First-principles data

We ran r2SCAN+rVV10 on KCaSbI6 [P312] and found that its heat of formation is -1.13 eV atom⁻¹.

We ran r2SCAN + spin-orbit coupling on Zn3B7O13Cl [F-43c] and found that its spin splitting ΔEVB is 0.00 meV and its spin splitting of the conduction band is 0.00 meV.

We ran r2SCAN meta-GGA on Rb3IO5 [Cmcm] and found that its heat of formation is -1.24 eV atom⁻¹.

We ran r2SCAN + spin-orbit coupling on Ba2Ti6O11N2 [Cm] and found that its spin splitting ΔEVB is 0.00 meV and its spin splitting of the conduction band is 0.00 meV.

When K2CdCl3F [Immm] is calculated with HSE06 hybrid DFT, the computed band-gap energy is 5.07 eV.

We ran r2SCAN meta-GGA on osmium-189 Mössbauer spectra of cubic perovskite BaOsO3 and found that its isomer shift δ at the Os site referred to the iridium-189 source is 1.43 mm/s.

When RbPmTe4 [P4/nbm] is calculated with r2SCAN+rVV10, the heat of formation is -1.14 eV atom⁻¹.

We ran r2SCAN meta-GGA on ScPd8Bi2 [C2/m] and found that its Bi 6p orbital occupancy per atom is 3.1 and its centre of gravity of the occupied Bi 6p states with respect to the Fermi energy is -3.82 eV.

We ran r2SCAN meta-GGA on Ca2CuSn [P4/mmm] and found that its volume is 24.9 Å3/atom.

When ScZrIrZn [F-43m] is calculated with r2SCAN meta-GGA, the absorptive part of the interband relative permittivity at 3 eV is 12 and the absorptive part of the interband relative permittivity at 5 eV is 13.

We ran r2SCAN+U shifted to the HSE06 gap on Ba2TaVO6 [I4/mmm] and found that its computed optical absorption onset relative to Eg is 1.86 eV, its direct absorption onset at α = 10 μm⁻¹ is 4.38 eV, its direct absorption coefficient at 589 nm is 0.00 per μm and its ideal solar conversion efficiency of a 0.5 micron thick PV cell without phonon-assisted absorption is 0.6 %.

When Hg3HfSe2F6 [P-3m1] is calculated with r2SCAN meta-GGA, the mean Bader atomic volume of mercury is 23.6 Å^3, the mean Bader atomic volume of hafnium is 9.8 Å^3, the mean Bader atomic volume of selenium is 29.0 Å^3 and the mean Bader atomic volume of fluorine is 15.5 Å^3.

When W6Mo2Cr [Fmmm] is calculated with r2SCAN meta-GGA, the volume-normalised absorption cross-section of a small spherical particle in water over 400–700 nm is 9.9 μm²/μm³ and the volume-normalised absorption cross-section of a small spherical particle in water over 700–1350 nm is 4.8 μm²/μm³.

We ran r2SCAN meta-GGA on NdZnTl [P63/mmc] and found that its ε′(633 nm) is 0.10 and its imaginary part of the dielectric constant at a wavelength of 633 nm is 16.

When Sr2CaPd [Pnma] is calculated with r2SCAN meta-GGA, the shear modulus G is 10.9 GPa, the Young's modulus is 28.1 GPa, the Poisson's ratio ν is 0.30, the density ρ is 3.63 g/cc, the bulk modulus under hydrostatic loading is 22.4 GPa and the universal elastic anisotropy index is 0.93.

When Pt5Zn2Si [Pbam] is calculated with r2SCAN meta-GGA, the color coordinate L* is 83, the a* is -1, the CIE 1976 b* coordinate is 6 and the CIE 1976 a,b chroma is 6.